DFT results

When EtI adsorbed on amorphous SiO2 with 4.1 OH per nm² (molecularly adsorbed at 0.69 per nm²) is calculated with ωB97M-V//r2SCAN+rVV10 (remark: the same calculation in r2SCAN+rVV10 missed its lab check; one small patch, and a learned potential made the glass; the surface is metastable, as it has a lower form), the adsorption energy (negative if bound) is -0.76 eV.